Simulation summary

compound & system & theory & remark & result \\
\hline
single quintuple layer of Al$_{2}$SSe$_{2}$ in the α-In$_{2}$Se$_{3}$ type with Se-Al-S-Al-Se atomic sheets from the bottom & uniform switching path, fixed lattice constants & r²SCAN+rVV10 & not checked against measurements & energy barrier for polarization switching 217.88 meV per 5-atom cell \\
an α-In2Se3-type monolayer of Ga2SeTe2 (Se-Ga-Te-Ga-Te from the bottom) & the polar form is the one with its fourfold metal below, uniform polarization reversal at fixed lattice & LDA & not checked against measurements; rough, as the gap is nearly or fully closed; the gap closes away from the polar form, so it's sensitive to the k-mesh & barrier for switching out of the polar form 71.04 meV per 5-atom cell; back-switching barrier from the reversed form 5.33 meV per 5-atom cell \\
monolayer Al$_{2}$Se$_{2}$Te in the α-In$_{2}$Se$_{3}$ structure with atomic sequence Se–Al–Se–Al–Te from bottom to top & polar phase with the 4-coordinated metal on the bottom, coherent switching, fixed cell & HSE06 on r²SCAN+rVV10 geometries & not checked against measurements; may be much lower on another path; not at this method's own saddle & barrier for switching out of the polar form 243.60 meV per 5-atom cell \\
AlInSe$_{3}$ monolayer, α-In$_{2}$Se$_{3}$ structure, selenium-aluminum-selenium-indium-selenium from the bottom & polar phase with the 4-coordinated metal on the bottom, coherent switching, fixed cell & HSE06 on r²SCAN+rVV10 geometries & not checked against measurements; not at this method's own saddle & barrier for switching out of the polar form 199.25 meV per 5-atom cell \\